Simulation summary

tetragonal NiBi2O6 in P4_2/mnm (spins alternating (001) planes) was studied in r2SCAN, where its atomic volume equals 12.6 Å3/atom.